Computed values

compound	space group	case	theory	result
CoFe5Mn	No. 8	+0.5% biaxial strain parallel to (100)	DFT (PBE)	maximum first-shell bond length around cobalt 2.469 Å; εzz (z normal to the (100) plane) -0.314 %
Ni4Co2FeMn	No. 25	[100] axis strained uniaxially by -2%	DFT (PBE)	maximum first-shell bond length around cobalt 2.557 Å; strain averaged over the two transverse directions 0.724 %
PdPt3Co4	No. 47	under 16 GPa pressure	DFT (PBEsol)	maximum first-shell bond length around cobalt 2.605 Å; volume change -5.615 %
Pt2Co2GeSi3	Pm	+1.2% biaxial strain in the (001) plane	DFT (PBEsol)	maximum first-shell bond length around cobalt 2.929 Å; εzz (z normal to the (001) plane) -1.130 %
Ni2CoMn	No. 47	[100] axis strained uniaxially by -1.2%	DFT (PBEsol)	maximum first-shell bond length around cobalt 2.467 Å; strain averaged over the two transverse directions 0.287 %
Co3Cu3Sn2	Pmm2	-0.75% uniaxial strain along [010]	DFT (PBEsol)	maximum first-shell bond length around cobalt 2.796 Å; strain averaged over the two transverse directions 0.269 %
Ba2H6CoO6	No. 14	+1.2% biaxial strain parallel to (010)	DFT (PBE)	maximum first-shell bond length around cobalt 2.128 Å; εzz (z normal to the (010) plane) -1.148 %
Ni2CoHfSi4	No. 6	[100] axis strained uniaxially by -2%	DFT (PBEsol)	maximum first-shell bond length around cobalt 2.519 Å; strain averaged over the two transverse directions 0.849 %